Zn2HfSnO6 [P21/c, no. 14]; DSH; computed band gap 5.09 eV
La2YSb2(100) surface [P4/mbm, no. 127], 12.5 Å film; DFT-r2SCAN; computed band gap 0.00 eV
LaYPS [R3m], (11-20) surface, 10.1 Å film; DFT-HSE06; computed band gap 0.00 eV
Co5Al(10-10) surface [P-62m, no. 189], 14.9 Å film; DFT-HSE06; computed band gap 0.00 eV
Au4Al(001) surface [P213, no. 198], 13.8 Å film; DFT-r2SCAN; computed band gap 0.00 eV [experiment: bulk Au4Al (P213): band gap = 0 eV (a metal, no gap)]
ZrSnTe3S, sheet; DFT-HSE06; computed band gap 0.00 eV
rock-salt GaP [Fm-3m]; DFT-HSE06; computed band gap 0.00 eV [experiment: GaP (sphalerite, F-43m): band gap = 2.24 eV (298 K)]
FeSb2O6(100) surface [P42/mnm, no. 136], 7.0 Å film; DFT-PBEsol; computed band gap 0.00 eV
La5CoAu2 [Pbam, no. 55]; DFT-PBEsol; computed band gap 0.00 eV
Fe5CoNi4(110) surface [P4/mmm, no. 123], 7.0 Å film; DFT-HSE06; computed band gap 0.00 eV
Mg5CdS6, (010)-cut slab, about 11 Å thick ({110} on the underlying cubic axes), with Se for the outermost S; DFT (LDA); computed band gap 0.62 eV
KAuBr3(100) surface [C2/m, no. 12], 21.5 Å film; HISS; computed band gap 1.39 eV
ScPdIn2(110) surface [C2/m, no. 12], 4.5 Å film; HSE12; computed band gap 0.00 eV
Y5Cu4Ga(110) surface [P4/mmm, no. 123], 4.9 Å film; HSE12s; computed band gap 0.00 eV
Mg4Pt2PdZn [C2/m, no. 12]; r2SCAN-L; computed band gap 0.00 eV
Au3Zn8 [C2/m, no. 12]; r2SCAN+SOC; computed band gap 0.00 eV